First-principles data

When ScPtAl (Pnma) is calculated with r2SCAN, for the best-conducting or the mean polarisation, the lowest plasmon energy for the most conductive or the average polarisation is 15.38 eV.
We ran r2SCAN, for the best-conducting or the mean polarisation on Nb₂Se₃ (P2₁/m, No. 11) and found that its lowest plasmon energy for the most conductive or the average polarisation is 21.43 eV.
We ran PBEsol, for the best-conducting or the mean polarisation on Ba₂Rh₃Pd (R-3m, No. 166) (wavelength: 633, thickness: 10) and found that its lowest plasmon energy for the most conductive or the average polarisation is 9.03 eV.
When LiPd4In3 (Im-3m) is calculated with r2SCAN, for the best-conducting or the mean polarisation (remark: above a zero of ε1 at 2.49 eV that is too damped to count), the lowest plasmon energy for the most conductive or the average polarisation is 11.65 eV.
We ran r2SCAN+rVV10, for the best-conducting or the mean polarisation on ZrSF (Pmmn) and found that its lowest plasmon energy for the most conductive or the average polarisation is 3.00 eV.
When Na₂InPb (Pmmm, No. 47) (wavelength: 633, thickness: 10) is calculated with PBEsol, for the best-conducting or the mean polarisation, the lowest plasmon energy for the most conductive or the average polarisation is 10.38 eV.
We ran r2SCAN, for the best-conducting or the mean polarisation on MgZrPt₂ (Fm-3m, No. 225) (remark: above a zero of ε1 at 2.25 eV that is too damped to count) and found that its lowest plasmon energy for the most conductive or the average polarisation is 12.23 eV.
When Ca₄In₂N (Cmmm, No. 65) is calculated with r2SCAN+rVV10, for the best-conducting or the mean polarisation (remark: above a zero of ε1 at 0.82 eV that is too damped to count), the lowest plasmon energy for the most conductive or the average polarisation is 10.78 eV.
We ran r2SCAN, for the best-conducting or the mean polarisation on CaIr₂Ge₂ (I4/mmm, No. 139) and found that its lowest plasmon energy for the most conductive or the average polarisation is 16.04 eV.
When KNa₄Sb₄ (Immm, No. 71) is calculated with r2SCAN+rVV10, for the best-conducting or the mean polarisation, the lowest plasmon energy for the most conductive or the average polarisation is 3.66 eV.
When SrTl (Pm-3m, No. 221) is calculated with r2SCAN, for the best-conducting or the mean polarisation, the lowest plasmon energy for the most conductive or the average polarisation is 6.68 eV.
We ran r2SCAN, for the best-conducting or the mean polarisation on Ag₃Sn₂Sb (P6₃/mmc, No. 194) and found that its lowest plasmon energy for the most conductive or the average polarisation is 12.28 eV.
We ran PBEsol, for the best-conducting or the mean polarisation on Pd₄HgIn₃ (P4/mmm, No. 123) (wavelength: 800, thickness: 10) and found that its lowest plasmon energy for the most conductive or the average polarisation is 10.94 eV.
When MgAl2Ge3 (I41/amd) is calculated with r2SCAN, for the best-conducting or the mean polarisation, the lowest plasmon energy for the most conductive or the average polarisation is 16.50 eV.
When Sr2PtAs (Fm-3m) is calculated with r2SCAN, for the best-conducting or the mean polarisation, the lowest plasmon energy for the most conductive or the average polarisation is 1.67 eV.
We ran PBEsol, for the best-conducting or the mean polarisation on HfRh2Cd (Fm-3m) (wavelength: 633, thickness: 10) (remark: above a zero of ε1 at 0.53 eV that is too damped to count) and found that its lowest plasmon energy for the most conductive or the average polarisation is 13.85 eV.
We ran r2SCAN, for the best-conducting or the mean polarisation on TiSeCl (Pmmn, No. 59) and found that its lowest plasmon energy for the most conductive or the average polarisation is 1.66 eV.
When CuThCl (P-3m1, No. 164) is calculated with r2SCAN, for the best-conducting or the mean polarisation (remark: above a zero of ε1 at 1.48 eV that is too damped to count), the lowest plasmon energy for the most conductive or the average polarisation is 11.32 eV.
We ran r2SCAN, for the best-conducting or the mean polarisation on YScSe₂ (R-3m, No. 166) and found that its lowest plasmon energy for the most conductive or the average polarisation is 2.69 eV.
When Mg₆TiAlB₄ (P-6m2, No. 187) is calculated with r2SCAN, for the best-conducting or the mean polarisation, the lowest plasmon energy for the most conductive or the average polarisation is 7.64 eV.
We ran r2SCAN, for the best-conducting or the mean polarisation on Y2InGe2 (P4/mbm) and found that its lowest plasmon energy for the most conductive or the average polarisation is 14.53 eV.
When Cu₂BeZn (Fm-3m, No. 225) is calculated with r2SCAN, for the best-conducting or the mean polarisation, the lowest plasmon energy for the most conductive or the average polarisation is 2.89 eV.
When SrTl3 (Pm-3m) is calculated with r2SCAN, for the best-conducting or the mean polarisation, the lowest plasmon energy for the most conductive or the average polarisation is 9.91 eV.
When Li₂MgSn₃ (P-3m1, No. 164) is calculated with r2SCAN, for the best-conducting or the mean polarisation, the lowest plasmon energy for the most conductive or the average polarisation is 3.09 eV.
We ran r2SCAN, for the best-conducting or the mean polarisation on NaLi₅Sn₂ (P4/mmm, No. 123) and found that its lowest plasmon energy for the most conductive or the average polarisation is 2.02 eV.
We ran PBE, for the best-conducting or the mean polarisation on Li₂InGa₂ (R-3m, No. 166) (wavelength: 250, thickness: 10) and found that its lowest plasmon energy for the most conductive or the average polarisation is 11.79 eV.
When Na₃Hg (Fm-3m, No. 225) is calculated with r2SCAN, for the best-conducting or the mean polarisation, the lowest plasmon energy for the most conductive or the average polarisation is 4.84 eV.
We ran PBEsol, for the best-conducting or the mean polarisation on Sr₂InN (Cmcm, No. 63) (wavelength: 1064, thickness: 10) (remark: above a zero of ε1 at 1.93 eV that is too damped to count) and found that its lowest plasmon energy for the most conductive or the average polarisation is 7.11 eV.
When K₂Ba₂Pt (R-3m, No. 166) (wavelength: 633, thickness: 10) is calculated with r2SCAN, for the best-conducting or the mean polarisation, the lowest plasmon energy for the most conductive or the average polarisation is 2.79 eV.
When HgNb3S6 (P-6m2) (wavelength: 555, thickness: 200) is calculated with PBEsol, for the best-conducting or the mean polarisation (remark: above a zero of ε1 at 1.28 eV that is too damped to count), the lowest plasmon energy for the most conductive or the average polarisation is 19.94 eV.
We ran r2SCAN, for the best-conducting or the mean polarisation on BaBeSn3 (Pm-3m) and found that its lowest plasmon energy for the most conductive or the average polarisation is 12.15 eV.
We ran r2SCAN, for the best-conducting or the mean polarisation on SrMg₂Ir₂ (I4/mmm, No. 139) (wavelength: 633, thickness: 10) (remark: above a zero of ε1 at 0.23 eV that is too damped to count) and found that its lowest plasmon energy for the most conductive or the average polarisation is 9.49 eV.